{"compound": "Hf2CoNi6", "space_group": "C2/m, no. 12", "system": "(001) surface plane, d_slab = 5.9 Å", "method": "r2SCAN+rVV10", "DOS near EF (about ±0.2 eV) [states/eV per atom]": 0.996, "spin polarization around the Fermi energy [%]": -48.01, "maximum local spin moment [μ_B]": 1.513}
{"compound": "Cu2Al3", "space_group": "P-3m1, no. 164", "system": "(11-20) surface plane, d_slab = 6.1 Å", "method": "DFT-LDA", "remark": "doubtful", "DOS near EF (about ±0.2 eV) [states/eV per atom]": 0.255}
{"compound": "Zr3Ti2Ag", "space_group": "P4/mmm, no. 123", "system": "(110) surface plane, d_slab = 6.5 Å", "method": "r²SCAN", "remark": "doubtful", "DOS near EF (about ±0.2 eV) [states/eV per atom]": 1.405}
{"compound": "yttrium nickel borocarbide", "space_group": "I4/mmm, no. 139", "method": "r²SCAN", "DOS near EF (about ±0.2 eV) [states/eV per atom]": 0.482}
{"compound": "ZrTi3Se8", "space_group": "R-3m", "system": "sheet, 1 layer", "method": "r2SCAN+rVV10", "DOS near EF (about ±0.2 eV) [states/eV per atom]": 0.155}
{"compound": "PtNiGa", "space_group": "C2/m, no. 12", "system": "(100) surface plane, d_slab = 12.0 Å", "method": "GGA-PBEsol", "DOS near EF (about ±0.2 eV) [states/eV per atom]": 0.636}
{"compound": "Pd2AuZn", "space_group": "Fm-3m, no. 225", "system": "(110) surface plane, d_slab = 11.0 Å", "method": "HSE03", "DOS near EF (about ±0.2 eV) [states/eV per atom]": 0.199}
{"compound": "Sc4Ag2ZnGa", "space_group": "R-3m, no. 166", "method": "r2SCAN+SOC", "DOS near EF (about ±0.2 eV) [states/eV per atom]": 0.682}
{"compound": "TaNbNi2Al4", "space_group": "Cm, no. 8", "system": "(010) surface plane, d_slab = 3.8 Å", "method": "GGA-PBEsol", "DOS near EF (about ±0.2 eV) [states/eV per atom]": 0.802}
{"compound": "TiTaNi2Si2", "space_group": "Amm2, no. 38", "system": "(010) surface plane, d_slab = 7.9 Å", "method": "HSE", "DOS near EF (about ±0.2 eV) [states/eV per atom]": 0.423}
{"compound": "Co5Cu2", "space_group": "R-3m", "system": "(11-20) surface, 6.2 Å film", "method": "GGA-PBEsol", "DOS near EF (about ±0.2 eV) [states/eV per atom]": 0.999, "spin polarization around the Fermi energy [%]": -67.99, "maximum local spin moment [μ_B]": 1.877}
{"compound": "nickel disilicide", "space_group": "Fm-3m, no. 225", "system": "(311) surface plane, d_slab = 9.8 Å", "method": "r²SCAN", "DOS near EF (about ±0.2 eV) [states/eV per atom]": 0.259}